Calculated properties

Q: What does r²SCAN give for the (0001) face of Al<sub>2</sub>Fe<sub>5</sub> (R-3m) (film 11.6 angstroms in thickness)?
A: The theoretical band-gap energy is 0.00 eV.

Task: estimate the GGA-PBEsol result for Zr4Cu3 (I4/mmm).
Answer: bulk elastic modulus 123 GPa

Q: What does r²SCAN give for the (010) face of Hg<sub>2</sub>Rb<sub>4</sub>O (C2/m) (film 8.5 angstroms in thickness) (remark: doubtful: the cells may differ in a second way, such as a distortion that only some of them made, so their differences needn't come from the stated change)?
A: The surface energy per unit area is 0.16 J m⁻².

Q: What does r2SCAN+rVV10 give for InNiO3 (Pnma)?
A: The volume per atom is 10.0 Å³ per atom.

Q: What does r2SCAN+SOC give for a neutral C vacancy (next to 6 W) in TaWC (P-3m1) (48-atom cell)?
A: The average DOS within approximately ±0.4 eV of the Fermi level is 0.329 states/eV per atom.

Task: estimate the r²SCAN result for Mo<sub>Zr</sub> in Sn<sub>2</sub>Ti<sub>3</sub>Zr<sub>3</sub>Si (P-62m) (1 in every 9 substituted).
Answer: substitutional energy 1.55 eV

Task: estimate the HSE result for a neutral Ga vacancy (5-fold site) in SrAu2Ga2 (P4/nmm) (30-atom cell, from the pure elements) (remark: doubtful: it includes the strain energy of another functional's geometry).
Answer: E<sub>form</sub> 1.05 eV

Task: estimate the r²SCAN result for a neutral Ar interstitial in RaMnTeO6 (P312) (27-atom cell).
Answer: greatest distance moved by any host atom 0.238 Å